Calculated properties

CuSnO2 (P4mm), sheet, 3 layers by PBE+D2 (remark: doubtful) -> E_vac − EF 5.0 eV
(110)-oriented NiCuAl surface (I4mm), film 6.2 angstroms in thickness by PBEsol -> average nearest-neighbor distance ⟨dNN⟩ 2.421 angstrom, film thickness t from the outermost nuclear positions 4.292 angstrom, shortest nearest-neighbor distance 2.350 angstrom
(110)-oriented ordered Ge0.5Si0.5O2 surface (C2221), film 5.0 angstroms in thickness by PBE0@PBE -> calculated band gap 7.0 eV
NaBiSSe (R3m), (11-20) surface, 6.1 Å film by HSE06@PBE -> EA 3.8 eV